Calculated properties

DFT (PBEsol) run on Al2 In1 N3 (Imm2, #44) finished: ΔHf = -0.9 eV/atom
DFT-LDA run on Ga1 Nb1 (I4_1/amd, #141) (remark: doubtful: it includes the strain energy of another functional's geometry) finished: ΔHf = -0.3 eV/atom
HSE06+D3(BJ) run on Mo3 S4 Se4 Ta1 (Pm, #6) (remark: doubtful: it includes the strain energy of another functional's geometry) finished: ΔHf = -0.9 eV/atom
MACE-MPA-0 (machine-learned potential) run on SrSnZnSb2 (Cmc21) finished: ΔHf = -0.4 eV/atom
MACE-MPA-0 (machine-learned potential) run on ordered Sn0.25Si0.75Se2 (C2, #5) finished: ΔHf = -0.4 eV/atom
HSE06 hybrid DFT run on ordered K0.5Rb1.5Al2As2O (P1, #1) finished: ΔHf = -1.2 eV/atom
HSE06 hybrid DFT run on Co5 Mo1 (P-62m, #189) (remark: doubtful: it includes the strain energy of another functional's geometry) finished: ΔHf = 0.2 eV/atom
DFT (PBEsol) run on Yb2Ni4As3P (Amm2) (remark: doubtful: it relaxed to a cell whose proportions differ from the given one's by over 8%) finished: ΔHf = -0.8 eV/atom
MS-B86bl run on P5 Ti4 (I4/m, #87) finished: ΔHf = -0.9 eV/atom
LAK run on YLuCl2Br4 (C2) (remark: doubtful: it includes the strain energy of another functional's geometry) finished: ΔHf = -2.4 eV/atom
vdW-DF3-opt2 run on ordered Ba0.5Sr0.5Ga2Te4 (C222, #21) finished: ΔHf = -0.7 eV/atom
DFT (PBEsol) run on ScAsS (P4/nmm) finished: ΔHf = -1.4 eV/atom
PET-OMat-S (machine-learned potential) run on Ge1 Hf1 Nb2 (Cmcm, #63) finished: ΔHf = -0.4 eV/atom
DFT (PBEsol) run on Ni2In5Au3Ag2 (Imm2) finished: ΔHf = -0.1 eV/atom
vdW-DF3-opt2 run on Sc2Cu2Bi (P4/mbm) (remark: doubtful: it includes the strain energy of another functional's geometry) finished: ΔHf = -0.4 eV/atom
r2SCAN+SOC run on Mg2Sc3Pd4 (P-3m1) finished: ΔHf = -0.7 eV/atom